Task: estimate the LAK on r2SCAN geometries result for InGaZnO₄:Ti (R3m, 11.1% substitution on the Zn site, [Ti] = 1.4×10²¹ cm⁻³) (host crystal with unmixed Ga and Zn layers at its undoped r2SCAN lattice constants, regularly spaced neutral dopants, without spin-orbit effects) (remark: not checked against measurements).
Answer: mean energy of the minority-spin Ti d level in the conduction band (above the valence band edge) 4.92 eV, bottom of the minority-spin Ti d level in the conduction band (above the valence band edge) 4.68 eV, top of the minority-spin Ti d level in the conduction band (above the valence band edge) 5.08 eV, occupancy of the minority-spin Ti d level in the conduction band 0.0 % and share on Ti of the minority-spin Ti d level in the conduction band 76 %